| Crystal | Symmetry | Case | Functional | Remark | Result |
|---|---|---|---|---|---|
| NiGa3 | P42/mnm | - | DFT-PBEsol | - | density of states within about 0.4 eV of the Fermi energy 0.425 states/eV per atom |
| Ba3Au2Ge4 | - | (001) film, about 9 Å thick (on the ordered crystal's own axes), with Sr for the outermost Ba | DFT-HSE06 | - | density of states within about 0.2 eV of the Fermi energy 0.564 states/eV per atom |
| TiCu6Al6 | C2/m | neutral C interstitial, 26-atom cell, from the pure elements | SOGGA11 | doubtful: it includes the strain energy of another functional's geometry | defect formation enthalpy ΔH$_f$ 1.7 eV |
| MgLa$_2$(001) surface | Cmcm | 8.6 Å film | DFT-PBEsol | doubtful: the cells may differ in a second way, such as a distortion that only some of them made, so their differences needn't come from the stated change | WF 3.2 eV |
| TiAlNb2C4 | C2/m | (010) surface, 7.7 Å film | DFT-HSE06 | - | computed energy band gap 0.0 eV |
| TaTi$_2$NbAl$_4$ | I4/mmm | - | DFT-r2SCAN | - | crystallographic density D$_x$ 6.060 g cm⁻³; mean distance to the closest neighbouring atom 2.818 Å; a-axis length 3.985 Å; unit cell dimension c 49.45 Å; average distance from Nb to its 12 nearest neighbors 2.865 Å; average distance from Ta to its 12 nearest neighbors 2.865 Å |
| Y3FeAg | P21/m | (010) surface, 3.8 Å film | DFT-r2SCAN | - | WF 2.9 eV |
| CaIr$_2$B$_2$ | - | (010) surface slab, about 9 Å thick | HSE12s | - | WF 4.5 eV |
| AlB2-type YB$_2$ | - | Cr incorporated on the Y sublattice, 1 in 8 | DFT-r2SCAN | - | a-axis length 3.251 Å; unit cell dimension c 3.802 Å; average distance from the dopant site to its 12 nearest neighbors 2.604 Å; relative change in volume per atom -4.520 % |
| Ag$_2$CuSnTe$_4$ | I$\bar{4}$2m | - | DFT-r2SCAN | - | density of states within about 0.4 eV of the Fermi energy 0.448 states/eV per atom |
| ZnInSiN$_3$ | Cc | - | DFT (LDA) | - | volume per atom 12 A^3/atom |
| Nb$_3$Br$_8$ | - | W incorporated on the Nb sublattice in a sheet, 1 in 9 | DFT-HSE06 | - | WF 4.5 eV |
| PtTeCl2 | P-1 | - | rev-vdW-DF2 | - | computed minimum direct band gap 1.097 eV |
| AgCd(110) surface | Pm$\bar{3}$m | 11.7 Å film | DFT-r2SCAN | - | surface energy 0.8 J/m^2 |
| SnGe3Si6 | Imm2 | As substituting for Si (site 1 of 6), 1 in 18 | DFT-HSE06 | - | computed largest gap near E$_F$ 0.296 eV; computed HOMO-LUMO energy gap ΔE$_{HL}$ 0.000 eV |
| In$_3$Ga$_3$P$_2$As$_4$ | P1 | neutral In antisite on the As site (site 1 of 4), 24-atom cell, from the pure elements | DFT-HSE06 | doubtful: it includes the strain energy of another functional's geometry | defect formation enthalpy ΔH$_f$ 2.5 eV |